Calculated properties

When a neutral Ga vacancy in InGaAsSb (space group R3m) (28-atom cell) is calculated with DFT-PBE, the average displacement of first-nearest-neighbor atoms away from the defect site is -0.174 Å and the largest host-atom relaxation distance is 0.627 Å.
When a neutral Se monovacancy (V$_{Se}$) (site 4 of 4) in ordered Ta$_{0.25}$Nb$_{0.75}$Se$_{2}$ (space group P2/m, no. 10) (supercell of 24 atoms) is calculated with DFT-r2SCAN, the average displacement of first-nearest-neighbor atoms away from the defect site is 0.344 Å and the largest host-atom relaxation distance is 0.418 Å.